Computed values

r2SCAN+D4 predicts that a neutral native nitrogen interstitial in rhombohedral lithium nitrate (space group R-3c, #167) (30-atom cell) has a cell spin magnetic moment of 1 Bohr magnetons and a maximum local spin moment of 0.193 Bohr magnetons.

PBE0@PBE gives a nanosheet of In5GaSe6 a calculated energy band gap of 3.10 eV.

DFT-PBEsol predicts that the (11-20) surface of PdPtTe2 (space group P-3m1) (10.5 Å film) has a mean nearest-neighbour distance of 2.676 Å, a slab thickness d between the centres of the outermost atoms of 8.352 Å and a separation of the closest pair of atoms of 2.620 Å.

PW91 predicts that the (11-20) surface of wurtzite InN (space group P63mc) (3.5 Å film) has an ionization potential of 5.55 eV.

DFT-PBEsol predicts that monoclinic Ir3Rh (space group C2/m, #12) has an electronic DOS in a window of about ±0.2 eV centered on the Fermi energy of 0.963 states/eV per atom and an average vF of 5.692 10⁵ m/s.

MACE-MPA-0 (machine-learned potential) predicts that PtPdSi2 (space group Pmc21) (remark: without LO-TO splitting) has an ω_max(Γ) of 348 cm⁻¹.

SevenNet-0 (machine-learned potential) gives monoclinic Ga2Al2SiO8 (space group Cm, #8) a V/N of 10.3 Å³ per atom.

MACE-MPA-0 (machine-learned potential) gives NbCo2Al (space group P4/mmm) (remark: without LO-TO splitting) an ω_max(Γ) of 318 cm⁻¹.